Simulation summary

1. aqueous Hf(OH)F$_2$-OHf(OH)$_3$ + HF$_2$⁻ reaction (Hf–O cleavage, HfO$_2$ cluster model), microsolvated by 3 extra waters, 1 mol/L etchant, metal binds the entering ligand first: LC-ωPBE-D3(BJ)/SMD//B3LYP-D4 (remark: this method missed its lab check; the change with temperature is unreliable; the metal has fewer neighbors than in many solids, so may react far more easily than its film; the metal may hold too few waters; ωB97M-V's barriers on metals are below measured ones; forms with a further bridge, which can be much lower, were left out) log10 of the Eyring rate constant per bond (s⁻¹) at 80 °C and 1 M etchant 3.5
2. F⁻-induced Al–O bond scission in the Al$_2$O$_3$ model cluster AlF$_2$(H$_2$O)-OAl(OH)$_2$(H$_2$O) in water, microsolvated by 3 extra waters, 1 mol/L etchant, metal binds the entering ligand first: ωB97M-V/C-PCM//B3LYP-D4 (remark: this method missed its lab check; the change with temperature is unreliable; the metal has fewer neighbors than in many solids, so may react far more easily than its film; the metal may hold too few waters; ωB97M-V's barriers on metals are below measured ones; forms with a further bridge, which can be much lower, were left out) log10 of the Eyring rate constant per bond (s⁻¹) at 80 °C and 1 M etchant 6.4
3. aqueous Al(OH)$_2$(H$_2$O)-OAl(OH)$_2$(H$_2$O) + H$_2$PO$_4$⁻ reaction (Al–O cleavage, Al$_2$O$_3$ cluster model), microsolvated by 3 extra waters, 1 mol/L etchant, metal binds the entering ligand first: PBE0-D3(BJ)/SMD//B3LYP-D4 (remark: this method missed its lab check; the change with temperature is unreliable; the metal has fewer neighbors than in many solids, so may react far more easily than its film; the metal may hold too few waters; ωB97M-V's barriers on metals are below measured ones; forms with a further bridge, which can be much lower, were left out) log10 of the Eyring rate constant per bond (s⁻¹) at 80 °C and 1 M etchant 9.5, log10 of the Eyring rate constant per bond (s⁻¹) at 160 °C and 1 M etchant 10.1
4. aqueous Sn(OH)-OSnOH + OH⁻ reaction (Sn–O cleavage, SnO cluster model), 3 additional explicit water molecules, 1 M etchant, hydrolysis: LC-ωPBE-D3(BJ)/SMD//B3LYP-D4 (remark: this method missed its lab check; the change with temperature is unreliable; rough, as its top isn't a saddle; the metal has fewer neighbors than in many solids, so may react far more easily than its film; the metal may hold too few waters; ωB97M-V's barriers on metals are below measured ones; forms with a further bridge, which can be much lower, were left out) log10 of the Eyring rate constant per bond (s⁻¹) at 80 °C and 1 M etchant 8.6